formula & symmetry & functional & softest optical mode frequency at q = 0 (negative if unstable) [1/cm] \\
\hline
ordered SrHf$_{0.5}$Zr$_{0.5}$N$_{2}$ & C2/m & DFT-PBEsol & 80.27 \\